First-principles data

The (1 1 0) surface plane of PdAu2Sn4 (C2/m) (d_slab = 11.7 Å) was studied in MACE-MPA-0 (machine-learned potential), where its surface energy equals 0.56 J/m^2.
The (11-20) surface of Co3Ni2 (R-3m) (6.1 Å film) was studied in SevenNet-0 (machine-learned potential), where its surface energy equals 2.16 J/m^2.
The (1 0 0) surface plane of MgLaAgSi2 (I-4m2) (d_slab = 6.4 Å) was studied in PBEsol+D3 (remark: doubtful: it includes the strain energy of another functional's geometry), where its surface energy equals 1.61 J/m^2.
The (1 1 0) surface plane of CrMnRuAs (F-43m) (d_slab = 8.3 Å) was studied in PET-OMat-S (machine-learned potential), where its surface energy equals 1.29 J/m^2.
The (0001) surface plane of Ir4Ni (R-3m) (d_slab = 10.7 Å) was studied in MS-B86bl (remark: doubtful: it includes the strain energy of another functional's geometry), where its surface energy equals 2.73 J/m^2.
The (1 0 0) surface plane of TiV5 (Cmmm) (d_slab = 8.6 Å) was studied in r2SCAN, where its surface energy equals 2.43 J/m^2.
Within SevenNet-0+D3(BJ) (machine-learned potential), the (1 0 0) surface plane of Rb2MgCl2Br2 (I4/mmm) (d_slab = 12.5 Å) is found to have a surface energy of 0.30 J/m^2.
Within vdW-DF3-opt2, the (1 0 0) surface plane of SrLaAgSe3 (P21/m) (d_slab = 22.9 Å) (remark: doubtful: it includes the strain energy of another functional's geometry) is found to have a surface energy of 0.83 J/m^2.
Within HSEsol, the (1 0 0) surface plane of Ti2Ag (I4/mmm) (d_slab = 4.4 Å) (remark: doubtful: it includes the strain energy of another functional's geometry) is found to have a surface energy of 2.18 J/m^2.
Within MACE-MPA-0 (machine-learned potential), the (010) surface of In5As2Sb3 (Imm2) (11.2 Å film) is found to have a surface energy of 0.38 J/m^2.
Within LDA, the (1 1 0) surface plane of Fe2Ir3Zn (P4/mmm) (d_slab = 5.7 Å) (remark: doubtful: it includes the strain energy of another functional's geometry) is found to have a surface energy of 3.53 J/m^2.
Within PBEsol, the (11-20) surface of Mg2HgZnS4 (P3m1) (8.0 Å film) is found to have a surface energy of 0.44 J/m^2.